First-principles data

Crystal	System	Functional	Remark	Change in adsorption energy from the clean surface (positive if weaker) [eV]
BH3* on Ir(111) at an acac precoverage of 1.9 nm⁻²	1.61 nm² cell, acac: acetylacetonate	r²SCAN+rVV10//rev-vdW-DF2	the same calculation in rev-vdW-DF2 missed its lab check on clean surfaces; the clean surface's cell may differ in width	0.13
atomic O on O-precovered Mo(321) (7.8 O/nm²)	1.67 nm² cell	optB88-vdW//rev-vdW-DF2	the same calculation in rev-vdW-DF2 missed its lab check on clean surfaces; the layer rearranges into a higher form than its reference, and a lower one may exist; the clean surface's cell may differ in width	0.36